DFT results

gaseous SiOI, name: iodooxosilicon by r2SCAN-D4//ωB97X-D3(BJ) => adiabatic ionization energy 8.81 eV
atomic I surface species on the Si-terminated (110) face of Mo3Si by rev-vdW-DF2 => zero-point energy change on adsorption 0.01 eV, net Bader charge on the adsorbate -0.37 e, work function change on adsorption (one adsorbate per 1.35 nm²) 0.13 eV, highest harmonic wavenumber of the adsorbate 106 cm-1
Si44N62H26 model of a-SiN:H with 20% hydrogen content, reaction Si-H + HF → Si-F + H2 of one molecule with one Si-H bond, at one 1.49 Å Si–H bond selected for a low product energy, attacked Si coordinated by 1 H and 3 N, leaving H by 1 Si by PBE0-D3(BJ) on r2SCAN+rVV10 geometries (remark: not checked against measurements; the glass is a bond-switching model) => energy of the molecule beside the bond before it reacts (relative to the free gas and the empty glass) -0.06 eV
RuCp2 adsorbed on bare GaN(10-10), coverage 1.01 per nm², intact by r2SCAN+rVV10 (remark: not checked against measurements; partly dissociated, with a bond stretched by over 18%) => adsorption energy (negative if bound) -1.70 eV
β-Si3N4, rhodium interstitial (Rh_i), global-minimum configuration found for each charge state by HSE06 (remark: not checked against measurements) => relaxation volume (charge -1, Fermi level at the valence band top) 2.5 Å³, relaxation volume (charge -1, Fermi level at the conduction band bottom) 0.3 Å³, slope of the formation energy with tensile biaxial strain in the (001) plane (charge -1, Fermi level at the valence band top) 53 meV/%, slope of the formation energy with tensile strain under uniaxial stress along [100] (charge -1, Fermi level at the valence band top, minimum over orientations) 2 meV/%, slope of the formation energy with tensile strain under uniaxial stress along [100] (charge -1, Fermi level at the valence band top, maximum over orientations) 26 meV/%
gaseous Te(SMe)2⁻, doublet, anion of: bis(methanethiolato)tellurium by ωB97X-D3(BJ) => zero-point energy 2.094 eV
H/Si(100)-(2×1) at one H per dimer atom, reaction butanal → C4H8O(H)* (in which the surface's Si-H bond parts, with what it took from the surface in brackets), lateral cell area 1.18 nm², under 10 Pa of gas by transition-state theory on HSE06-D3(BJ)//r2SCAN+rVV10 (remark: r2SCAN+rVV10 missed its lab check on sticking probabilities; with estimated vibrations) => log10 of the rate constant of the reaction from the adsorbed state in s⁻¹ (250 °C) -0.4
a-HfO2 (6.7 OH/nm²), F atom (bonded to W; accepting an H bond from O; one of 4 alike) of intact adsorbed WF6, adsorbed at a surface density of 0.84 × 10¹⁴ per cm² by PBEsol ΔSCF on r2SCAN+rVV10 geometries (remark: its lab check passed, but had no case like this; one small patch, and a learned potential made the glass; partly dissociated, with a bond stretched by over 18%; a bond of the surface opens) => core-level F 1s binding energy (from the vacuum level of the adsorbate-free surface, calibrated to one measured line) 689.62 eV
(Mg, W)-codoped w-AlN with Mg on 6.25% and W on 2.08% of cation sites, zero external stress, random alloy modelled by one Al44Mg3WN48 SQS by HSE06 (remark: the same calculation in r2SCAN+rVV10 missed its lab check) => optical permittivity perpendicular to c 4.25, optical permittivity along c 4.48
thermal ALD of Ru on Ru(0001) from Ru(acac)2(CO)2, then (CH3)3CNH2, doses: 10 Pa for 2 s then 100 Pa for 10 s, with 5 s purges, acac: acetylacetonate by a mean-field microkinetic model on RPBE//rev-vdW-DF2 (worse than guessing on published processes) (remark: this model missed its lab check; the model has no sink for the precursor's carbon, so any that stays limits growth; no growth of Ru; that may be false, as this functional puts deposition too far uphill) => net Ru growth per cycle (100 °C) 0.00 atoms/nm², net Ru growth per cycle (200 °C) 0.00 atoms/nm²
As-doped 4H-SiC (P6₃mc, 1.0×10²¹ cm⁻³, 2.08% of Si sites substituted), ordered neutral k-site dopants, 4 C neighbors, undoped-host lattice (r2SCAN), site sym. 3m, w/o SOC by HSE06 on r2SCAN geometries (remark: not checked against measurements; another form is close in energy, and other methods may prefer it) => shift of the valence band edge on doping (aligned at the host's cores) -0.033 eV, spectral weight kept by the valence band edge 99 %, share of the valence band edge on As 0.4 %, shift of the conduction band edge on doping (aligned at the host's cores) -0.072 eV, spectral weight kept by the conduction band edge 99 %, share of the conduction band edge on As 3.7 %
coherently strained Re on V(110) by r2SCAN+rVV10 => lower principal misfit strain (positive if stretched) (against its own hcp (0001)) -11.7 %, higher principal misfit strain (positive if stretched) (against its own hcp (0001)) 8.1 %, biaxial misfit strain (positive if stretched) (against bcc (110) at the same volume per atom) -3.4 %
InGaZnO4 (amorphous, quench rate = 3 K/ps), O atom (bonded to 1 Ga and 2 Zn; 3.06 Å from the defect) at an O vacancy (charge 0; the missing O was bonded to 3 In; nearest metals In at 1.9 Å, In at 2.0 Å, In at 2.1 Å, Zn at 2.9 Å and Ga at 3.4 Å) by r2SCAN (remark: not checked against measurements; a learned potential made the glass; with the core hole its sign may differ) => initial-state O 1s binding-energy shift (relative to its element's mean in the defect-free film) -0.18 eV, initial-state O 1s binding-energy shift (relative to the same atom without the defect) 0.11 eV
tetragonal (P42/nmc) ZrO2:Gd with Gd at a cation-site fraction of 12.5% and compensating V_O at an O-site fraction of 3.12%, lattice-matched to the polar phase's (001) plane under 0% biaxial strain, own minimum-energy orientation, cation disorder from a single Zr28Gd4O62 SQS by r2SCAN+rVV10 (remark: this method missed its lab check; the tetragonal cell is distorted, and is tetragonal only on average) => mean static permittivity (at fixed strain) 37.9, static permittivity normal to the film (at fixed strain, with its fourfold axis in the film's plane) 35.9, lowest principal static permittivity (at fixed strain) 24.5, middle principal static permittivity (at fixed strain) 36.0, highest principal static permittivity (at fixed strain) 53.3
gas-phase insertion MoH2Cp2 + SiCl2 → MoH(SiHCl2)Cp2 by PW6B95-D3(BJ)//ωB97X-D3(BJ) (remark: the same calculation in ωB97M-V missed its lab check on activation energies; part of the path wasn't followed, so the barrier may be higher) => transition-state enthalpy at 298 K (relative to the separated reactants, singlet path) 5.2 kJ/mol
Y in place of Hf at the 180° domain wall on (010) in polar orthorhombic (Pca21) HfO2, with the tetragonal pattern kept and the polar layers in register, at -1% biaxial strain across the polar axis, charge -1, defect at (0, 0, 0) of the non-polar parent's cell, one defect per 53 Å² of wall, wall moving with oxygen staying in its cation tetrahedron by PBEsol on r2SCAN+rVV10 geometries (remark: not checked against measurements) => barrier for the same area of wall without the defect 0.182 eV
a-Ga2O3, Ga atom (neighbours O at 1.81, 1.84, 1.86 and 1.95 Å; H at 1.94 Å; nearest metal Ga at 3.18 Å; 1.94 Å from the defect) at interstitial H (charge 0; as H on metal; nearest metals Ga at 1.8 Å, Ga at 1.9 Å, Ga at 2.4 Å, Ga at 2.9 Å and Ga at 3.0 Å) by HSE06 on r2SCAN geometries (remark: a learned potential made the glass; the structure isn't a minimum in HSE06; this method's Ga and In couplings were 30 to 70% too small in two measured radicals; the isotropic part lacks core polarization; this form is never the stable one in HSE06) => isotropic ⁶⁹Ga hyperfine coupling -53.5 MHz, principal ⁶⁹Ga hyperfine value (smallest in size) -43.7 MHz, principal ⁶⁹Ga hyperfine value (middle in size) -57.7 MHz, principal ⁶⁹Ga hyperfine value (largest in size) -58.9 MHz
C_O in the TaN(001)/a-SiO2/TaN(001) stack with 4.0 excess O per nm², site coordinated to 1 Si and 1 Ta, 2.3 Å from the electrode's surface plane at interface 1, 8.0×10¹³ cm⁻² by LAK (remark: one site in one model; only its sign was checked against measurements) => shift of the electron barrier (positive if the effective work function rises) 0.21 eV
Si adatom on Pd2Si(0001) (Fe2P-type, Pd/Si-terminated), ideal surface with the energetically preferred termination by r2SCAN (remark: not checked against measurements; the vibrations may not be converged with the k-points; the crystal distorts easily, so it may depend on the cell; may be far off, as the crystal is nearly unstable) => Vineyard attempt frequency 70 THz
a shorted capacitor of polar (Pca21) Hf0.5Zr0.5O2 (001) between Pt(111) electrodes, 8 cation planes thick, ordered alloy, fcc Pt strained to fit the film, abrupt single-domain model, polarization counted from cubic fluorite, polarized from bottom to top, with one O moved from the film's outermost layer into the electrode at the top interface, one per 53 Å², neutral cell, planes counted from the interface that the polarization points away from by r2SCAN+rVV10 (remark: not checked against measurements; the electrode is strained by up to 5.7%) => out-of-plane polar cation-anion offset in cation plane 2 0.28 Å, out-of-plane polar cation-anion offset in cation plane 3 0.29 Å, out-of-plane polar cation-anion offset in cation plane 4 0.29 Å, out-of-plane polar cation-anion offset in cation plane 5 0.29 Å, out-of-plane polar cation-anion offset in cation plane 6 0.30 Å, out-of-plane polar cation-anion offset in cation plane 7 0.31 Å
wurtzite-type Ga0.75Sc0.25N with yttrium substituted on 16.7% of the cation sites, zero external stress, random alloy modelled by one Ga28Sc12Y8N48 SQS by LDA (remark: not checked against measurements) => static permittivity perpendicular to c (at fixed strain) 11.81, static permittivity along c (at fixed strain) 16.11
α-cristobalite SiO2(101) surface with 2.4 OSi(CH3)3 and 2.4 OH groups per nm², surface Si atom (bonded to O and 2 C, and to O of the adsorbate; 1.4 Å below the adsorbate-free surface's top heavy atom) beside reacted RuO4 (turned into CH3O4Ru (with CH3 from the slab, on Si)), adsorbed at a surface density of 0.61 × 10¹⁴ per cm² by HSE06 ΔSCF on r2SCAN+rVV10 geometries (remark: its lab check passed, but had no case like this; one of several forms of this termination; other products may be lower) => core-level Si 2p3/2 binding energy (from the vacuum level of the adsorbate-free surface, calibrated to one measured line) 106.51 eV, core-level Si 2p3/2 binding-energy shift (relative to the substrate's own line) -1.36 eV
formation of surface-bound C6H6 and O from adsorbed cyclo[CH(O)CHCHCHCHCH] on Ir(211) by rev-vdW-DF2 (remark: not checked against measurements) => reaction energy (each species adsorbed separately) -1.12 eV
N2 on clean anatase TiO2(101), molecularly adsorbed at 0.86 per nm² by ωB97M-V//r2SCAN+rVV10 => adsorption energy (negative if bound) -0.33 eV
Co monomer on Mo(100) by PBEsol (remark: functionals disagree on its spin) => distance to the nearest Mo atom (at the easiest hop's saddle) 2.31 Å, height above the clean surface's outermost atom (at the easiest hop's saddle) 0.54 Å, Bader charge (at the easiest hop's saddle) -0.51 e, magnitude of its Hirshfeld spin moment (at the easiest hop's saddle) 0.00 μB
single Ir atom adsorbed on the Rh(111) surface at a biaxial tensile strain of 1.5% by PBEsol (remark: functionals disagree on its spin) => distance to the nearest Rh atom (at its lowest site) 2.38 Å, height above the clean surface's outermost atom (at its lowest site) 1.63 Å, Bader charge (at its lowest site) -0.12 e, magnitude of its Hirshfeld spin moment (at its lowest site) 0.00 μB, energy in the hcp hollow less that in the fcc hollow -0.156 eV
Fe interstitial impurity inside a free-standing trigonal-prismatic (2H) WS2 monolayer by r2SCAN+rVV10 (remark: the same atoms are lower as another defect; such values missed their lab check) => transition level above valence band (+2/+1) -0.50 eV, transition level below conduction band (+2/+1) 2.48 eV, transition level relative to the vacuum level (+2/+1) -6.46 eV, transition level above valence band (+1/-1) 1.12 eV, transition level below conduction band (+1/-1) 0.85 eV, transition level relative to the vacuum level (+1/-1) -4.83 eV
Σ73 (661)[1-10] symmetric tilt grain boundary in fcc Al by r2SCAN (remark: not checked against measurements) => work of separation to the crystal's plain, relaxed faces 1.75 J/m², work of cleaving the perfect crystal on the boundary's planes 2.23 J/m²
gaseous Mg(SMe)2, name: bis(methanethiolato)magnesium by ωB97M-V//ωB97X-D3(BJ) (remark: not checked against measurements) => vertical ionization energy 8.78 eV, adiabatic ionization energy 8.50 eV, vertical electron affinity 0.06 eV, adiabatic electron affinity 0.78 eV, anion vertical detachment energy 1.43 eV
N vacancy near the interface of Si3N4 on the polar faces of Al0.25Ga0.75N, 3.7 Å deep in a-Si3N4 on N-face Al0.25Ga0.75N (000-1), interface 2, 3 Si neighbours by TASK (remark: one site in one model; a metastable level in HSE06; includes a wider rearrangement of the stack; the carrier is trapped on other atoms nearby; not converged with the cell's size; the same calculation in HSE06 missed its lab check) => transition level above valence band of Al0.25Ga0.75N (+1/0) 1.57 eV
AlN(10-10), with one NH2 on each top Al and one H on each top N, after adsorbing 6.5 HCl per nm², reaction HCl(g) → HCl(surface, split or whole), simulation cell with a 0.93 nm² cross-section parallel to the surface by rev-vdW-DF2//r2SCAN+rVV10 (remark: not checked against measurements) => mean reaction energy (from zero up to this coverage) -1.35 eV, mean reaction energy (from 4.3 per nm² up to this coverage) -1.19 eV
zb-Ga0.75Sc0.25N:B with B on 4.17% of cation sites, zero external stress, random alloy modelled by one Ga34Sc12B2N48 SQS by r2SCAN+rVV10 => effective coordination number of Ga 4.0, mean bond length of Ga 1.956 Å, effective coordination number of Sc 4.0, mean bond length of Sc 2.066 Å, effective coordination number of B 3.9, mean bond length of B 1.651 Å